Computed values

Compound	Symmetry	Functional	Heat of formation [eV atom⁻¹]
SrNH	Pnma	r2SCAN+rVV10	-0.84